ZrO2:(Si,Ti) in the polar Pca2₁ phase, on 3.12% and 3.12% of cation sites respectively, cell and ions relaxed to zero stress, single Zr30SiTiO64 SQS cell, single-domain state, 1 along the long axis, 3 along P measured from the fluorite phase | hybrid DFT (HSE06) (remark: not checked against measurements; the polar phase is strongly distorted) | elastic constant C44 72 GPa | elastic constant C55 36 GPa | elastic constant C66 69 GPa
CH4 on fluorinated α-Al2O3(0001) with a terminal F coverage of 5.1 nm⁻² and a bridging F coverage of 5.1 nm⁻², molecular adsorption, coverage 0.73 nm⁻² | HSE06-D3//r2SCAN+rVV10 (remark: not checked against measurements) | adsorption energy (negative if bound) -0.13 eV
shorted thin-film capacitor of wurtzite-structured Al0.67Sc0.33N(0001) with Ti-terminated TiN(111) as top and bottom electrodes, 8 cation monolayers, minority cation in zigzag chains, rock-salt TiN adapted to the film's in-plane lattice, sharp single-domain model, top contact with its interfacial metal plane replaced by Nb, polarization pointing from the bottom interface toward the top | r2SCAN+rVV10 (remark: not checked against measurements) | mean out-of-plane polar cation-anion offset in the bulk 0.50 Å
a free-standing (001) film of 6 cation layers cut from monoclinic (P21/c) Hf0.5Zr0.5O2, Hf and Zr in alternate planes, with 2 HF taken up on each face per 27 Å² cell | HSE06 on r2SCAN+rVV10 geometries (remark: not checked against measurements; sensitive to the arrangement of H; the k-mesh can miss a band edge) | electron affinity (face with the lower vacuum level) 2.81 eV